First-principles data

* trigonal TiMoSe3Te (P3m1): PBE+D3(BJ) formation energy -0.73 eV per atom
* cubic La2PtTiS6 (Fm-3m): MACE-MPA-0 (machine-learned potential) formation energy -1.15 eV per atom
* tetragonal Al2AsSb (P-4m2): PET-MAD-S 1.6 (machine-learned potential) formation energy 0.06 eV per atom
* rhombohedral cadmium monosulfide (R3m): GGA-PBEsol formation energy -0.62 eV per atom; vs observed: CdS (ZnS type): formation enthalpy -162 kJ/mol, or -0.84 eV/atom
* InGaSb2 (P3m1): GGA-PBE (remark: doubtful: it includes the strain energy of another functional's geometry) formation energy -0.11 eV per atom
* hexagonal La3Pt (P63/mmc): PET-OMat-S (machine-learned potential) formation energy -0.39 eV per atom
* rhombohedral Li2TaAsO6 (R3): PW91 (remark: doubtful: it includes the strain energy of another functional's geometry) formation energy -2.09 eV per atom
* orthorhombic CuZnSn4O10 (Amm2): r2SCAN meta-GGA formation energy -1.62 eV per atom